Calculated properties

According to DFT (r2SCAN), α-manganese selenide(210) (MnSe termination above MnSe, from the bulk band edges) has an ionization energy of 4.71 eV.